First-principles data

SiCl₄ on Si-terminated TaSi₂(101̄2) with 6.5 I atoms per nm² preadsorbed (simulation cell of 1.53 nm² in the surface plane) was studied in rev-vdW-DF2 (remark: the surface itself rearranges; an adsorbed state may be short-lived; the search may have missed a lower arrangement of the layer), where its net Bader charge of the adsorbate equals -0.03 e, its adsorption-induced work function change equals -0.07 eV and its highest adsorbate normal-mode frequency (harmonic approximation) equals 594 1/cm. Within r2SCAN+rVV10, W(NtBu)2(NMe2)2 adsorbed on W(110), with half a layer of O in threefold hollows (2×1) (molecular adsorbate, areal density 0.59 nm⁻²) is found to have a net Bader charge of the adsorbate of 0.27 e and a work function change upon adsorption of -1.26 eV. Within rev-vdW-DF2, Ru(PF3) adsorbed on Ru/Si-terminated CsCl-type RuSi(110) precovered with 14.4 Si per nm² (0.97 nm² cell) (remark: an adsorbed state may be short-lived) is found to have a net Bader charge of the adsorbate of -0.68 e, an adsorption-induced work function change of 0.43 eV and a highest adsorbate normal-mode frequency (harmonic approximation) of 820 1/cm. pyridine adsorbed on bare diamond(100), with symmetric dimers (2×1) (molecular adsorbate, areal density 0.99 nm⁻²) was studied in r2SCAN+rVV10, where its net Bader charge of the adsorbate equals 0.14 e and its vacuum-level change caused by the adsorbate equals -0.53 eV. SiH₂Cl₂ on fluorinated m-ZrO₂(001) (7.5 bridging F/nm²) (molecular adsorbate, areal density 0.93 nm⁻²) was studied in r2SCAN+rVV10 (remark: at best metastable, as a reacted form is lower in r2SCAN+rVV10), where its net Bader charge of the adsorbate equals 0.05 e and its vacuum-level change caused by the adsorbate equals -0.08 eV. Within rev-vdW-DF2, MoO₂Cl adsorbed on the Si-terminated Mo₃Si(110) surface precovered with 17.7 Si atoms/nm² (simulation cell of 1.35 nm² in the surface plane) (remark: the search may have missed a lower arrangement of the layer) is found to have a net Bader charge of the adsorbate of -2.46 e, an adsorption-induced work function change of 0.54 eV and a highest adsorbate normal-mode frequency (harmonic approximation) of 716 1/cm. H₂/θ-CuAl₂(001) (Al termination, I precoverage 6.8 nm⁻²) (simulation cell of 1.46 nm² in the surface plane) was studied in rev-vdW-DF2, where its net Bader charge of the adsorbate equals -0.01 e, its adsorption-induced work function change equals 0.00 eV and its highest adsorbate normal-mode frequency (harmonic approximation) equals 4278 1/cm. Within rev-vdW-DF2, H adatom on Ir(211) already carrying 9.1 O atoms/nm² (simulation cell of 1.09 nm² in the surface plane) (remark: the layer rearranges into a lower form than its reference; the search may have missed a lower arrangement of the layer) is found to have a net Bader charge of the adsorbate of -0.07 e, an adsorption-induced work function change of -0.02 eV and a highest adsorbate normal-mode frequency (harmonic approximation) of 1524 1/cm. CO₂ on alpha-cristobalite SiO₂(101) bearing 4.9 surface F per nm² (molecular adsorbate, areal density 0.61 nm⁻²) was studied in r2SCAN+rVV10, where its net Bader charge of the adsorbate equals 0.00 e and its vacuum-level change caused by the adsorbate equals -0.02 eV. Within rev-vdW-DF2, Al(CH3CH(CH2)CH3)3 adsorbed on Al-terminated RuAl(100) precovered with 1.2 chd per nm² (1.61 nm² cell, chd: 1,3-cyclohexadiene) is found to have a net Bader charge of the adsorbate of -0.14 e, an adsorption-induced work function change of -0.25 eV and a highest adsorbate normal-mode frequency (harmonic approximation) of 3000 1/cm. Ti(CH3NCH2)(N(CH3)2) adsorbed on Al-terminated Al3Ti(110) precovered with 8.6 C per nm² (simulation cell of 1.4 nm² in the surface plane) was studied in rev-vdW-DF2 (remark: the surface itself rearranges; the layer rearranges into a higher form than its reference, and a lower one may exist; the layer has a lower arrangement that the search missed; may include a further rebuilding of the surface), where its net Bader charge of the adsorbate equals -0.57 e, its adsorption-induced work function change equals -0.46 eV and its highest adsorbate normal-mode frequency (harmonic approximation) equals 3026 1/cm. Within rev-vdW-DF2, SiF adsorbed on the O-precovered (12.9 nm⁻²), Si-terminated (112) surface of tetragonal WSi₂ (simulation cell of 1.24 nm² in the surface plane) (remark: the surface itself rearranges; the layer rearranges into a higher form than its reference, and a lower one may exist; may include a further rebuilding of the surface) is found to have a net Bader charge of the adsorbate of 0.00 e, an adsorption-induced work function change of 0.07 eV and a highest adsorbate normal-mode frequency (harmonic approximation) of 800 1/cm. Within rev-vdW-DF2, atomic H adsorbed on Al/Ni-terminated NiAl(110) precovered with 3.0 Me-amd per nm² (1.64 nm² cell, Me-amd: N,N'-dimethylacetamidinate) is found to have a net Bader charge of the adsorbate of -0.40 e, an adsorption-induced work function change of -0.01 eV and a highest adsorbate normal-mode frequency (harmonic approximation) of 1212 1/cm. C₂H₅ adsorbed on Mo(110) with an Cl precoverage of 8.9 nm⁻² (simulation cell of 1.12 nm² in the surface plane) was studied in rev-vdW-DF2, where its net Bader charge of the adsorbate equals -0.38 e, its adsorption-induced work function change equals -0.21 eV and its highest adsorbate normal-mode frequency (harmonic approximation) equals 3016 1/cm. a N(CH₃)₂ surface species on tetragonal MoSi₂(110) with Mo and Si in the outermost layer was studied in rev-vdW-DF2, where its net Bader charge of the adsorbate equals -0.35 e, its work function change upon adsorption at one adsorbate per 1.25 nm² equals -0.34 eV and its highest adsorbate normal-mode frequency (harmonic approximation) equals 2975 1/cm. Zr(CH3O)(MeCp)2 adsorbed on Si-terminated ZrSi2(021) (axes c < a < b) was studied in rev-vdW-DF2, where its net Bader charge of the adsorbate equals 0.07 e, its work function change upon adsorption at one adsorbate per 1.53 nm² equals -1.33 eV and its highest adsorbate normal-mode frequency (harmonic approximation) equals 3151 1/cm.